crystal	system	method	remark	result
4H-SiC (P63mc) with a substitutional Se concentration of 3.0×10²¹/cm³ (6.25% of C lattice sites)	neutral dopants periodically arranged on hexagonal sites (4 Si neighbors, symmetry 3m), undoped lattice constants from r2SCAN, SOC omitted	LAK on r2SCAN geometries	not checked against measurements; the structure may be peculiar to so small a cell; another form is close in energy, and other methods may prefer it; the conduction band edge is ill-defined	doping-induced shift of the lowest level of the split conduction band edge -2.885 eV; spectral weight of the lowest level of the split conduction band edge 11 %; change in energy on doping of the second-lowest level arising from the conduction band edge splitting -0.400 eV; spectral weight of the second-lowest sublevel of the split CBM 16 %; shift of the third-lowest component of the split CBM relative to the undoped CBM -0.105 eV; spectral weight of the third-lowest split conduction-band-edge level 39 %
V-doped SiGe (F-43m, 6.25% of Ge sites substituted, 1.5×10²¹ cm⁻³)	periodically doped ordered alloy, neutral impurities, r2SCAN cell parameters from before doping, excluding SOC	LAK on r2SCAN geometries	not checked against measurements; the conduction band edge is ill-defined	ΔE on doping (lowest sublevel of the split CB edge, majority spin) -1.730 eV; percentage spectral weight in the lowest-lying majority-spin level of the split conduction band bottom 7 %; doping-induced conduction band edge shift ΔEc for the second split level from the bottom (majority spin) 0.100 eV; second-lowest split CB-edge level spectral weight, majority spin 43 %; ΔE on doping of the third-lowest level into which the CB edge splits, majority spin 0.470 eV; spectral weight of the third-lowest component of the split conduction band edge, spin majority 41 %
3C-SiC (F-43m) containing 1.5×10²¹ cm⁻³ of substitutional Cd_C (3.12% of the C sublattice)	periodically doped with neutral impurities, r2SCAN cell parameters from before doping, excluding SOC	r2SCAN	not checked against measurements; its carriers are neither clearly free nor bound	shift upon doping of the lowest component of the split minority-spin CBM -0.125 eV; spectral weight carried by the lowest level split from the bottom of the conduction band, for minority spin 27 %; shift of the second-lowest minority-spin CBM-derived level upon doping 0.243 eV; host CBM character of the second-lowest CBM-derived minority-spin level 63 %
AlSb (F-43m) with C on 1.56% of the Sb sites (2.7×10²⁰ cm⁻³)	periodic array of neutral dopants, at the undoped r2SCAN+rVV10 lattice, no spin-orbit coupling	r2SCAN	not checked against measurements	doping-induced shift of the lowest level of the split conduction band edge -0.026 eV; spectral weight of the lowest level of the split conduction band edge 71 %; change in energy on doping of the second-lowest level arising from the conduction band edge splitting 0.084 eV; spectral weight of the second-lowest sublevel of the split CBM 23 %
Ge (Fd-3m) with Ti on 0.781% of the Ge sites (3.4×10²⁰ cm⁻³)	periodic array of neutral dopants, at the undoped r2SCAN lattice, no spin-orbit coupling, conduction band edge taken at L	TASK on r2SCAN geometries	not checked against measurements	doping-induced shift of the lowest level of the split conduction band edge 0.017 eV; spectral weight of the lowest level of the split conduction band edge 72 %; change in energy on doping of the second-lowest level arising from the conduction band edge splitting 0.121 eV; spectral weight of the second-lowest sublevel of the split CBM 17 %
Si3Ge (space group P-4m2) in which N replaces 1.56% of the Ge atoms (1.9×10²⁰ cm⁻³)	ordered (non-random) alloy, ordered array of neutral dopants, undoped-host r2SCAN cell, site point group Cs, SOC off	LAK on r2SCAN geometries	not checked against measurements; another form is close in energy, and other methods may prefer it	shift upon doping of the lowest component of the split minority-spin CBM -0.057 eV; spectral weight carried by the lowest level split from the bottom of the conduction band, for minority spin 75 %; shift of the second-lowest minority-spin CBM-derived level upon doping 0.168 eV; host CBM character of the second-lowest CBM-derived minority-spin level 20 %
Ca-doped GaAs (F-43m, 6.25% of Ga sites substituted, 1.4×10²¹ cm⁻³)	periodically doped with neutral impurities, r2SCAN cell parameters from before doping, excluding SOC	r2SCAN	not checked against measurements	doping-induced shift of the lowest level of the split conduction band edge -2.532 eV; spectral weight of the lowest level of the split conduction band edge 7 %; change in energy on doping of the second-lowest level arising from the conduction band edge splitting 0.139 eV; spectral weight of the second-lowest sublevel of the split CBM 84 %
cubic BN (F-43m) containing 1.3×10²¹ cm⁻³ substitutional Ge on N sites (1.56% site fraction)	neutral dopants in a periodic supercell, lattice constants fixed at the undoped r2SCAN values, 3m site symmetry, without SOC	LAK on r2SCAN geometries	not checked against measurements; another form is close in energy, and other methods may prefer it	ΔE on doping (lowest sublevel of the split CB edge, majority spin) -0.094 eV; percentage spectral weight in the lowest-lying majority-spin level of the split conduction band bottom 32 %; doping-induced conduction band edge shift ΔEc for the second split level from the bottom (majority spin) 0.029 eV; second-lowest split CB-edge level spectral weight, majority spin 66 %